Simulation summary

[BEEF-vdW] NiAgAl3 (R3m): N(E) within ~0.2 eV of EF = 0.450 states/eV per atom
[DFT-PBEsol] Fe7Si (I4/mmm): N(E) within ~0.2 eV of EF = 0.932 states/eV per atom, spin polarisation of the electronic states near the Fermi level = 25.83 %, Hill-averaged shear modulus GH = 106.3 GPa, aggregate Young's modulus Y (VRH) = 273.4 GPa, elastic stiffness coefficient c11 = 381.3 GPa, elastic stiffness coefficient c12 = 71.52 GPa
[WC] TiTe4(110) surface (P4/mcc), 9.1 Å film: N(E) within ~0.2 eV of EF = 0.220 states/eV per atom
[rVV10] TiSn2TaS8 (P2/m), two-dimensional (2D) nanosheet, 1 layer (remark: doubtful: the cells may differ in a second way, such as a distortion that only some of them made, so their differences needn't come from the stated change): N(E) within ~0.2 eV of EF = 0.226 states/eV per atom
[DFT-PBEsol] CaAg2TeSe4(110) surface (Imma), 14.1 Å film: N(E) within ~0.2 eV of EF = 0.342 states/eV per atom
[vdW-DF3-opt2] Ba4SrAu5 (P4/mmm): N(E) within ~0.2 eV of EF = 0.761 states/eV per atom
[rev-vdW-DF2] BaPdAg2(10-10) surface (R-3m), 8.0 Å film: N(E) within ~0.2 eV of EF = 0.370 states/eV per atom
[HSE12] Ta5Mo(100) surface (C2/m), 9.8 Å film: N(E) within ~0.2 eV of EF = 0.592 states/eV per atom
[DFT-PBEsol] La3Pt2NiZnSn2(010) surface (Amm2), 12.9 Å film: N(E) within ~0.2 eV of EF = 0.724 states/eV per atom
[DFT-r2SCAN] NbMo4(110) surface (I4/m), 15.0 Å film: N(E) within ~0.2 eV of EF = 0.595 states/eV per atom
[DFT-PBEsol] Fe2Co2Pd, (101)-oriented film, about 11 Å thick (on the ordered crystal's own axes), with Pt for the outermost Co (remark: doubtful: the cells may differ in a second way, such as a distortion that only some of them made, so their differences needn't come from the stated change): N(E) within ~0.2 eV of EF = 0.764 states/eV per atom, spin polarisation of the electronic states near the Fermi level = -48.22 %
[optPBE-vdW] Nb5Mo3 (P4/mmm): N(E) within ~0.2 eV of EF = 0.808 states/eV per atom
[DFT-HSE06] Ba3Ga4Si2 (C2/m), (110) surface, 16.2 Å film: N(E) within ~0.2 eV of EF = 0.362 states/eV per atom
[MS1] TiMoAl4, (001)-oriented film, about 12 Å thick ({001} on the underlying tetragonal axes), with Ni for the outermost Ti: N(E) within ~0.2 eV of EF = 0.619 states/eV per atom
[DFT-PBEsol] LaPtGa2, (001)-oriented film, about 9 Å thick (on the ordered crystal's own axes), with In for the outermost Ga: N(E) within ~0.2 eV of EF = 0.814 states/eV per atom
[rev-vdW-DF2] Hf6In2N(10-10) surface (P-3m1), 10.8 Å film: N(E) within ~0.2 eV of EF = 1.040 states/eV per atom